Simulation summary

B2GP-PLYP-D3(BJ)//ωB97X-D3(BJ) gives the electron-induced loss of a singly charged oxygen cation from gas-phase MnO(OH) leaving neutral Mn(OH) and 2 free electrons (remark: not checked against measurements) an Eth (thermochemical, 0 K) of 17.53 eV. ωB97M-V//ωB97X-D3(BJ) predicts that the dissociation of an isolated WOI molecule into WI and O⁻ upon capture of a free electron (remark: not checked against measurements) has an Eth (thermochemical, 0 K) of 5.91 eV. PBE0-D3(BJ)//ωB97X-D3(BJ) predicts that the gas-phase DEA reaction Rh(O)H + e⁻ → RhH⁻ + O (remark: not checked against measurements) has an Eth (thermochemical, 0 K) of 2.81 eV. ωB97M-V//ωB97X-D3(BJ) gives the gas-phase dissociative electron attachment e⁻ + Nb(NtBu)(OH) → Nb(OH) + NtBu⁻ (remark: not checked against measurements; a ground state's spin is unsure) an Eth (thermochemical, 0 K) of 4.94 eV. PBE0-D3(BJ)//ωB97X-D3(BJ) predicts that the gas-phase ion-pair formation e⁻ + SiHMe2 → SiHMe⁺ + CH3⁻ + e⁻ (remark: not checked against measurements) has an Eth (thermochemical, 0 K) of 11.12 eV. r2SCAN-D4//ωB97X-D3(BJ) gives the gas-phase dissociative ionization e⁻ + InMe(PH3) → In(PH3)⁺ + CH3 + 2 e⁻ (remark: not checked against measurements) an Eth (thermochemical, 0 K) of 7.34 eV. PBE0-D3(BJ)//ωB97X-D3(BJ) gives the gas-phase dissociative ionization e⁻ + ReO(OMe) → Re(OMe)⁺ + O + 2 e⁻ (remark: not checked against measurements) an Eth (thermochemical, 0 K) of 14.05 eV. r2SCAN-D4//ωB97X-D3(BJ) gives the gas-phase DEA pathway of AlCl2(NiPr2) with AlCl2⁻ as the ionic fragment and NiPr2 as the neutral fragment (remark: not checked against measurements) an Eth (thermochemical, 0 K) of 1.52 eV. r2SCAN-D4//ωB97X-D3(BJ) gives the gas-phase dissociative electron attachment e⁻ + AlCl3(NHMe2) → AlCl3⁻ + HNMe2 (remark: not checked against measurements) an Eth (thermochemical, 0 K) of 0.38 eV. PBE0-D3(BJ)//ωB97X-D3(BJ) predicts that the gas-phase dissociative electron attachment e⁻ + InMe(OH) → In(OH)⁻ + CH3 (remark: not checked against measurements) has an Eth (thermochemical, 0 K) of 0.54 eV. ωB97M-V//ωB97X-D3(BJ) predicts that the gas-phase dissociative ionization e⁻ + SnF4(NMe3) → SnF3(NMe3) + F⁺ + 2 e⁻ (remark: not checked against measurements) has an Eth (thermochemical, 0 K) of 22.22 eV. PBE0-D3(BJ)//ωB97X-D3(BJ) gives the gas-phase dissociative ionization e⁻ + IrCp(C2Me2)(CO) → IrCp(C2Me2) + CO⁺ + 2 e⁻ (C2Me2: 2-butyne) (remark: not checked against measurements) an Eth (thermochemical, 0 K) of 15.26 eV. CCSD(T)//ωB97X-D3(BJ) predicts that the gas-phase EI fragmentation SnF4 + e⁻ → [SnF3]⁺ + F + 2e⁻ (remark: not checked against measurements) has an Eth (thermochemical, 0 K) of 14.77 eV. CCSD(T)//ωB97X-D3(BJ) gives the gas-phase dissociative electron attachment e⁻ + nPrNH2 → nPr⁻ + NH2 (parent molecule: propylamine) (remark: not checked against measurements) an Eth (thermochemical, 0 K) of 3.60 eV. B2GP-PLYP-D3(BJ)//ωB97X-D3(BJ) gives the gas-phase ion-pair formation e⁻ + ZnMe(NEtMe) → Zn(NEtMe)⁺ + CH3⁻ + e⁻ (remark: not checked against measurements) an Eth (thermochemical, 0 K) of 10.41 eV. B2GP-PLYP-D3(BJ)//ωB97X-D3(BJ) predicts that the gas-phase DEA reaction ReO2Cl3 + e⁻ → ReO2Cl2⁻ + Cl (remark: not checked against measurements) has an Eth (thermochemical, 0 K) of -0.59 eV.